DFT results

We ran r2SCAN with HSE06 band edges on Ru on the Mg site (Ru_Mg) in ordered Mg0.25Zn0.75Se (P-43m, #215) (alloy with ordered site occupancies) (remark: such peaks were too low in GaN) and found that its vertical emission energy for radiative electron capture by the +2 state is 1.56 eV. We ran r2SCAN+rVV10 with HSE06 band edges on Pb on the Cd site (Pb_Cd) in CdTe (remark: such peaks were too low in GaN) and found that its vertical emission energy for radiative electron capture by the +1 state is 0.84 eV. We ran r2SCAN with HSE06 band edges on vanadium on the Ti site in ordered PbZr0.5Ti0.5O3 (R3m, #160) (remark: such peaks were too low in GaN; this method missed its lab check on levels) and found that its emission maximum assuming radiative hole capture by a center of charge 0 is 1.11 eV. When Ir on Ba's site in rhombohedral BaTiO3 (R3m) is calculated with r2SCAN with HSE06 band edges (remark: such peaks were too low in GaN), the vertical emission energy for radiative electron capture by the +3 state is 1.24 eV. When Hf on the Mg site (Hf_Mg) in ordered Mg0.75Cd0.25Te (P-43m, #215) (alloy with ordered site occupancies) is calculated with r2SCAN+rVV10 with HSE06 band edges (remark: such peaks were too low in GaN), the emission maximum assuming radiative hole capture by a center of charge +1 is 1.24 eV. When Cr on the Al site (Cr_Al) in ordered Ga0.75Al0.25P (P-43m, #215) (alloy with ordered site occupancies) is calculated with r2SCAN with HSE06 band edges (remark: such peaks were too low in GaN; this method missed its lab check on levels), the emission maximum assuming radiative hole capture by a center of charge -1 is 1.19 eV. We ran r2SCAN with HSE06 band edges on iron on the dysprosium site in C-type dysprosium sesquioxide (site 8a, first coordination shell 6 × O, average site–O distance 2.28 Å) (remark: such peaks were too low in GaN; this method missed its lab check on levels) and found that its emission maximum assuming radiative hole capture by a center of charge -1 is 2.46 eV.